Calculated properties

At the SevenNet-0 (machine-learned potential) level, ordered VCoSi0.25Ge0.75 in P-43m, no. 215 (at p = 8 GPa) shows a lowest q = 0 optical phonon frequency ν_opt (minus sign if imaginary) of 106.5 1/cm. According to SevenNet-0 (machine-learned potential), Ti5SiMo2Ru4 in I4/mmm has a Hill shear modulus of 48.60 GPa, an aggregate Young's modulus Y (VRH) of 134.9 GPa, a max. Γ phonon freq. (computed cell) of 270.8 1/cm, a formation energy referenced to the P4/mmm phases of Ti3MoRu2 and Si3MoRu2 of -13.13 meV atom⁻¹, a ν_VRH of 0.388 and a polycrystalline P-wave velocity of 5.725 km s⁻¹. According to r2SCAN, B2PSb in R3m has a V/N of 15 Å³/atom. According to r2SCAN, TiVMoRu in F-43m, no. 216 has a λ_e-ph of 0.526 and a mean free path of electrons at 300 K of 5.890 nm.